Computed values

| Compound | Space group | Theory | Remark | Result |
|---|---|---|---|---|
| Bi24RuTe23Se24 | Cm | r2SCAN+rVV10 | the magnetic order is undecided | largest atomic magnetic moment 0.65 μ_B; saturation magnetization 0.01 T; absolute spin polarisation at the Fermi level 3 %; E(lowest non-FM order) − E(FM) 1 meV per magnetic atom |
| Ti3Co2Ga3 | P-62m | r2SCAN | - | largest atomic magnetic moment 0.90 μ_B; saturation magnetization 0.00 T; absolute spin polarisation at the Fermi level 0.00 %; E(lowest non-FM order) − E(FM) -31 meV per magnetic atom |
| Hf5Al3 | P63/mcm | r2SCAN | the magnetic order is undecided | largest atomic magnetic moment 0.11 μ_B; saturation magnetization 0.04 T; absolute spin polarisation at the Fermi level 4 %; E(lowest non-FM order) − E(FM) 2 meV per magnetic atom |
| RbMnGaF6 | P312 | r2SCAN | the magnetic order is undecided | largest atomic magnetic moment 4.25 μ_B; saturation magnetization 0.38 T; E(lowest non-FM order) − E(FM) 0.0 meV per magnetic atom |
| FePd6Au | P4/mmm | r2SCAN | - | largest atomic magnetic moment 3.56 μ_B; saturation magnetization 0.52 T; absolute spin polarisation at the Fermi level 58 %; E(lowest non-FM order) − E(FM) 25 meV per magnetic atom |
| Fe7Si4O16 | P21/c | r2SCAN+U | - | largest atomic magnetic moment 3.99 μ_B; saturation magnetization 0.00 T; E(lowest non-FM order) − E(FM) -37 meV per magnetic atom |
| BaMnO4 | Pnma | r2SCAN+rVV10 | - | largest atomic magnetic moment 0.80 μ_B; saturation magnetization 0.13 T; E(lowest non-FM order) − E(FM) 4 meV per magnetic atom |
| Ca2Fe2N3 | C2/m | r2SCAN | - | largest atomic magnetic moment 2.83 μ_B; saturation magnetization 0.00 T; E(lowest non-FM order) − E(FM) -520 meV per magnetic atom |
| Pt7Sn8TcS8 | P1 | r2SCAN | - | largest atomic magnetic moment 1.69 μ_B; saturation magnetization 0.00 T; E(lowest non-FM order) − E(FM) -24 meV per magnetic atom |
| Fe5Ni7 | P4/mmm | r2SCAN | - | largest atomic magnetic moment 3.14 μ_B; saturation magnetization 1.70 T; absolute spin polarisation at the Fermi level 49 %; E(lowest non-FM order) − E(FM) 45 meV per magnetic atom |
| CuMg31O32 | P4/mmm | r2SCAN0 | the magnetic order is undecided | largest atomic magnetic moment 0.81 μ_B; saturation magnetization 0.02 T |
| ErCoSi | Pnma | r2SCAN | 4f moments left out | largest atomic magnetic moment 0.98 μ_B; saturation magnetization 0.00 T; absolute spin polarisation at the Fermi level 0.00 %; E(lowest non-FM order) − E(FM) -30 meV per magnetic atom |